Calculated properties

- monoclinic P21/c ZrO2 with 12.5% cation-site La doping and 3.12% of O sites vacant for charge compensation, clamped to the polar phase's (001) plane at -2% biaxial strain, in its own lowest orientation, one quasi-random Zr28La4O62 cell: r2SCAN+rVV10 Born effective charge Z* of La (average) 4.32 e, Born effective charge Z* of Zr (average) 5.27 e, Born effective charge Z* of O (average) -2.66 e
- polar orthorhombic ZrO2 (space group Pca2_1) with 6.25% of the cations replaced by La and 6.25% by Ta, stress-free, one quasi-random Zr28La2Ta2O64 cell: r2SCAN+rVV10 Born effective charge Z* of La (average) 4.36 e, Born effective charge Z* of Zr (average) 5.39 e, Born effective charge Z* of Ta (average) 6.29 e, Born effective charge Z* of O (average) -2.69 e